First-principles data

With binary-encounter-Bethe (BEB) theory on G0W0 levels//ωB97X-D3(BJ), we obtain for gaseous RhMeF2 (name: difluoro(methyl)rhodium) (remark: not checked against measurements) a total electron-impact ionization cross section at 100 eV of 11.0 Å², a total electron-impact ionization cross section at 200 eV of 9.48 Å², a total electron-impact ionization cross section at 500 eV of 5.99 Å² and a total electron-impact ionization cross section at 1000 eV of 3.74 Å².
Calculations on gaseous AlF2(NH2) (name: amidodifluoroaluminium) with binary-encounter-Bethe (BEB) theory on G0W0 levels//ωB97X-D3(BJ) (remark: not checked against measurements) yield a total electron-impact ionization cross section at 100 eV of 7.22 Å², a total electron-impact ionization cross section at 200 eV of 6.24 Å², a total electron-impact ionization cross section at 500 eV of 3.93 Å² and a total electron-impact ionization cross section at 1000 eV of 2.45 Å².
Calculations on gaseous SiF3(OSiMe3) (name: trifluoro(trimethylsiloxy)silane) with binary-encounter-Bethe (BEB) theory on G0W0 levels//ωB97X-D3(BJ) (remark: not checked against measurements) yield a total electron-impact ionization cross section at 100 eV of 18.6 Å², a total electron-impact ionization cross section at 200 eV of 15.6 Å², a total electron-impact ionization cross section at 500 eV of 9.54 Å² and a total electron-impact ionization cross section at 1000 eV of 5.89 Å².
Calculations on gaseous AsOI (name: iodooxoarsenic) with binary-encounter-Bethe (BEB) theory on G0W0 levels//ωB97X-D3(BJ) (remark: not checked against measurements) yield a total electron-impact ionization cross section at 100 eV of 9.83 Å², a total electron-impact ionization cross section at 200 eV of 7.48 Å², a total electron-impact ionization cross section at 500 eV of 4.26 Å² and a total electron-impact ionization cross section at 1000 eV of 2.54 Å².
With binary-encounter-Bethe (BEB) theory on G0W0 levels//ωB97X-D3(BJ), we obtain for gaseous PtCl4 (name: platinum tetrachloride) (remark: not checked against measurements) a total electron-impact ionization cross section at 100 eV of 18.8 Å², a total electron-impact ionization cross section at 200 eV of 14.7 Å², a total electron-impact ionization cross section at 500 eV of 8.56 Å² and a total electron-impact ionization cross section at 1000 eV of 5.16 Å².
With binary-encounter-Bethe (BEB) theory on G0W0 levels//ωB97X-D3(BJ), we obtain for gaseous GaCl3(OH2) (name: aquatrichlorogallium) (remark: not checked against measurements) a total electron-impact ionization cross section at 100 eV of 14.5 Å², a total electron-impact ionization cross section at 200 eV of 11.7 Å², a total electron-impact ionization cross section at 500 eV of 7.13 Å² and a total electron-impact ionization cross section at 1000 eV of 4.42 Å².
With binary-encounter-Bethe (BEB) theory on G0W0 levels//ωB97X-D3(BJ), we obtain for gaseous SnH3(SiH3) (name: trihydrido(silyl)tin) (remark: not checked against measurements) a total electron-impact ionization cross section at 100 eV of 9.24 Å², a total electron-impact ionization cross section at 200 eV of 6.66 Å², a total electron-impact ionization cross section at 500 eV of 3.62 Å² and a total electron-impact ionization cross section at 1000 eV of 2.13 Å².
Calculations on gaseous NbH5 (name: niobium pentahydride) with binary-encounter-Bethe (BEB) theory on G0W0 levels//ωB97X-D3(BJ) (remark: not checked against measurements) yield a total electron-impact ionization cross section at 100 eV of 7.48 Å², a total electron-impact ionization cross section at 200 eV of 5.70 Å², a total electron-impact ionization cross section at 500 eV of 3.25 Å² and a total electron-impact ionization cross section at 1000 eV of 1.95 Å².
With binary-encounter-Bethe (BEB) theory on G0W0 levels//ωB97X-D3(BJ), we obtain for gaseous [LiCl]2 (name: lithium chloride dimer) (remark: not checked against measurements) a total electron-impact ionization cross section at 100 eV of 9.91 Å², a total electron-impact ionization cross section at 200 eV of 7.42 Å², a total electron-impact ionization cross section at 500 eV of 4.17 Å² and a total electron-impact ionization cross section at 1000 eV of 2.48 Å².
With binary-encounter-Bethe (BEB) theory on G0W0 levels//ωB97X-D3(BJ), we obtain for gaseous SnMe2(OH)2 (name: dihydroxodimethyltin) (remark: not checked against measurements) a total electron-impact ionization cross section at 100 eV of 13.8 Å², a total electron-impact ionization cross section at 200 eV of 11.1 Å², a total electron-impact ionization cross section at 500 eV of 6.57 Å² and a total electron-impact ionization cross section at 1000 eV of 3.99 Å².
Calculations on gaseous WOCl4(OH2) (name: aquatetrachlorooxotungsten) with binary-encounter-Bethe (BEB) theory on G0W0 levels//ωB97X-D3(BJ) (remark: not checked against measurements) yield a total electron-impact ionization cross section at 100 eV of 21.4 Å², a total electron-impact ionization cross section at 200 eV of 17.0 Å², a total electron-impact ionization cross section at 500 eV of 9.98 Å² and a total electron-impact ionization cross section at 1000 eV of 6.05 Å².
With binary-encounter-Bethe (BEB) theory on G0W0 levels//ωB97X-D3(BJ), we obtain for gaseous Si(CF3)3 (name: tris(trifluoromethyl)silicon) (remark: not checked against measurements) a total electron-impact ionization cross section at 100 eV of 17.1 Å², a total electron-impact ionization cross section at 200 eV of 15.8 Å², a total electron-impact ionization cross section at 500 eV of 10.5 Å² and a total electron-impact ionization cross section at 1000 eV of 6.67 Å².